{"compound": "interstitial N at the coincidence interface of NiAl(110) with bcc Ta(110)", "system": "lowest-energy site, 1 solute per 0.70 nm², 2:3 coincidence of surface cells, 0° rotation, Ta strained 0.1% and 0.1%", "method": "r2SCAN meta-GGA", "remark": "an idealized interface, with no sites tried inside the Ta", "distance from the N solute to the nearest Ta atom [Å]": 2.05, "Bader partial charge of the N impurity atom [e]": -1.73, "Voronoi volume V_V of solute N [Å³]": 10.6}
{"compound": "N at the coincidence interface of Ru(0001) with bcc Ta(110)", "system": "most stable site, one solute atom per 0.76 nm², matched at 6:5 surface cells, rotated by 19.5°, Ta strained by 0.2% and -1.8%", "method": "r2SCAN meta-GGA", "remark": "an idealized interface, with no sites tried inside the Ta", "distance from the N solute to the nearest Ta atom [Å]": 2.01, "Bader partial charge of the N impurity atom [e]": -1.72, "Voronoi volume V_V of solute N [Å³]": 10.6}